r2SCAN gives Cu$_3$GaMg$_2$ (P4$_1$32, cubic) a modulus of elasticity in shear of 66 GPa and an E of 163 GPa.
r2SCAN predicts that the (01$\bar{1}$1) AlGa$_2$Ni$_2$ surface (P$\bar{3}$m1, trigonal) (without spin polarization) has a work function of 4.50 eV.
HSE06 predicts that CdBeTe2 (Pca21) has a calculated direct band gap of 2.71 eV.
r2SCAN+rVV10 predicts that AgAsLi$_2$ (F$\bar{4}$3m, cubic) has a bulk elastic modulus of 61 GPa.